DFT results

When an O vacancy (charge +1; the missing O was bonded to 2 In and 1 Ga; nearest metals Ga at 1.8 Å, In at 2.4 Å, In at 3.0 Å, Zn at 3.1 Å and In at 3.4 Å) in reduced-density amorphous InGaZnO₄ (ρ = 5.53 g cm⁻³) is calculated with LAK on r2SCAN geometries (remark: not checked against measurements; a learned potential made the glass; it may ionize in a larger cell; this form is never the stable one in HSE06), the square root of the second central moment of the full EPR spectrum due to In, Ga and H hyperfine interactions is 101.7 mT, the rms width of the whole ESR spectrum from In, Ga and H hyperfine coupling with the dominant nucleus omitted is 29.6 mT and the spin-density participation ratio normalised to a cell of about 170 atoms is 0.034.
When a 6-atom Cu cluster on α-cristobalite SiO2(101) with 4.9 single silanols per nm² (lowest form found, unreacted with the surface) is calculated with r2SCAN+rVV10 (remark: this method missed its lab check), the energy released per atom when isolated adatoms aggregate into the cluster (positive if exothermic) is 1.72 eV, the ΔE per atom relative to bulk metal is 1.74 eV, the binding energy per atom relative to free atoms (positive = bound) is 2.40 eV, the fragmentation energy into adsorbed clusters of 4 and 2 atoms is 2.29 eV and the fragmentation energy into adsorbed clusters of 3 and 3 atoms is 2.98 eV.